Hf₂Ni₃Rh₃ [No. 47]
functional: DFT (r2SCAN)
main component Vzz of the EFG tensor at Hf: 2.08 ×10²¹ V/m²
quadrupole asymmetry parameter for hafnium: 0.47
Hf quadrupolar coupling constant CQ (absolute value): 170 MHz
highest Hf NQR frequency: 35.5 MHz

Rb₂H(BH₄) [No. 44]
functional: DFT (r2SCAN)
main component Vzz of the EFG tensor at Rb: 3.02 ×10²¹ V/m²
quadrupole asymmetry parameter for rubidium: 0.65
Rb quadrupolar coupling constant CQ (absolute value): 9.74 MHz
highest Rb NQR frequency: 5.20 MHz
main component Vzz of the EFG tensor at B: -0.151 ×10²¹ V/m²
quadrupole asymmetry parameter for boron: 0.76

MnAu₅Bi [No. 123]
functional: DFT (r2SCAN)
main component Vzz of the EFG tensor at Mn: -0.32 ×10²¹ V/m²
quadrupole asymmetry parameter for manganese: 0.85
Mn quadrupolar coupling constant CQ (absolute value): 2.52 MHz
highest Mn NQR frequency: 0.683 MHz
main component Vzz of the EFG tensor at Bi: 11.4 ×10²¹ V/m²
quadrupole asymmetry parameter for bismuth: 0.22

(O₂)PbF₅ [No. 2]
functional: r2SCAN+rVV10
main component Vzz of the EFG tensor at Pb: 31.2 ×10²¹ V/m²
quadrupole asymmetry parameter for lead: 0.35
main component Vzz of the EFG tensor at O: -16.1 ×10²¹ V/m²
quadrupole asymmetry parameter for oxygen: 0.29
O quadrupolar coupling constant CQ (absolute value): 9.97 MHz
highest O NQR frequency: 2.94 MHz

tricopper silicide [No. 47]
functional: DFT (r2SCAN)
main component Vzz of the EFG tensor at Si: 2.04 ×10²¹ V/m²
quadrupole asymmetry parameter for silicon: 0.71

Ba₂InSn₈ [No. 2]
functional: DFT (r2SCAN)
main component Vzz of the EFG tensor at Ba: 4.19 ×10²¹ V/m²
quadrupole asymmetry parameter for barium: 0.74
Ba quadrupolar coupling constant CQ (absolute value): 23.9 MHz
highest Ba NQR frequency: 13.0 MHz
main component Vzz of the EFG tensor at In: -16.5 ×10²¹ V/m²
quadrupole asymmetry parameter for indium: 0.41

Ti₄MnIr₅ [No. 123]
functional: DFT (r2SCAN)
main component Vzz of the EFG tensor at Mn: 0.52 ×10²¹ V/m²
quadrupole asymmetry parameter for manganese: 0.00
Mn quadrupolar coupling constant CQ (absolute value): 4.15 MHz
highest Mn NQR frequency: 1.25 MHz

BaPdIn₂Ge [No. 107]
functional: DFT (r2SCAN)
main component Vzz of the EFG tensor at Ge: -1.58 ×10²¹ V/m²
quadrupole asymmetry parameter for germanium: 0.00
Ge quadrupolar coupling constant CQ (absolute value): 7.47 MHz
highest Ge NQR frequency: 1.25 MHz

CaRh2Si2 [I4/mmm]
functional: DFT (r2SCAN)
main component Vzz of the EFG tensor at Ca: -2.00 ×10²¹ V/m²
quadrupole asymmetry parameter for calcium: 0.00
Ca quadrupolar coupling constant CQ (absolute value): 1.98 MHz
highest Ca NQR frequency: 0.424 MHz
main component Vzz of the EFG tensor at Rh: -0.04 ×10²¹ V/m²
main component Vzz of the EFG tensor at Si: 1.05 ×10²¹ V/m²

ScV₃B₈ [No. 191]
functional: DFT (r2SCAN)
main component Vzz of the EFG tensor at Sc: 1.86 ×10²¹ V/m²
quadrupole asymmetry parameter for scandium: 0.00
Sc quadrupolar coupling constant CQ (absolute value): 9.88 MHz
highest Sc NQR frequency: 2.12 MHz

Cs2U3HfO12 [R-3m]
functional: DFT (r2SCAN)
main component Vzz of the EFG tensor at Hf: 1.03 ×10²¹ V/m²
quadrupole asymmetry parameter for hafnium: 0.00
Hf quadrupolar coupling constant CQ (absolute value): 84.1 MHz
highest Hf NQR frequency: 18.0 MHz

wurtz-stannite AgCd₂GaSe₄ [No. 31]
functional: r2SCAN+rVV10
main component Vzz of the EFG tensor at Ag: 2.04 ×10²¹ V/m²
quadrupole asymmetry parameter for silver: 0.03
main component Vzz of the EFG tensor at Cd: 1.59 ×10²¹ V/m²
quadrupole asymmetry parameter for cadmium: 0.59
main component Vzz of the EFG tensor at Ga: -0.36 ×10²¹ V/m²
quadrupole asymmetry parameter for gallium: 0.80

C₁₃H₁₄Cl₂N₂Pb [No. 11]
functional: r2SCAN+rVV10
main component Vzz of the EFG tensor at N: -7.69 ×10²¹ V/m²
quadrupole asymmetry parameter for nitrogen: 0.19
N quadrupolar coupling constant CQ (absolute value): 3.80 MHz
highest N NQR frequency: 3.03 MHz
main component Vzz of the EFG tensor at Pb: 4.33 ×10²¹ V/m²
quadrupole asymmetry parameter for lead: 0.11

La₆Ge₂NS [No. 14]
functional: r2SCAN+rVV10
main component Vzz of the EFG tensor at Ge: -4.41 ×10²¹ V/m²
quadrupole asymmetry parameter for germanium: 0.79
Ge quadrupolar coupling constant CQ (absolute value): 20.9 MHz
highest Ge NQR frequency: 3.30 MHz
main component Vzz of the EFG tensor at N: 0.72 ×10²¹ V/m²
quadrupole asymmetry parameter for nitrogen: 0.98

RbPa(PO4)2 [P-3]
functional: DFT (r2SCAN)
main component Vzz of the EFG tensor at P: -5.81 ×10²¹ V/m²
quadrupole asymmetry parameter for phosphorus: 0.00

LaAu2Ge2 [P4/nmm]
functional: DFT (r2SCAN)
main component Vzz of the EFG tensor at La: 2.31 ×10²¹ V/m²
quadrupole asymmetry parameter for lanthanum: 0.00
La quadrupolar coupling constant CQ (absolute value): 11.5 MHz
highest La NQR frequency: 2.47 MHz